Q: What does r²SCAN give for HfSi4C5 [I-4]?
A: The unit-cell parameter a is 7.076 Å, the c lattice constant is 4.524 Å, the mass density is 5.144 g/cc, the average nearest-neighbor distance is 1.916 Å and the shortest interatomic distance d_min is 1.886 Å.